1. Cu3Ga5Sb2S6(110) surface in I-43m: r2SCAN ionization potential 5.02 eV